r²SCAN+rVV10 gives a theta-Al2O3 (010) slab model (space group C2/m, 7 cation layers, no substrate) (indices based on a 11.8 × 2.9 × 5.6 Å unit cell, bare surfaces) (remark: not checked against measurements) an energy of the crystal that it was cut from relative to the bulk α (corundum, R-3c) phase of 76.9 meV per cation.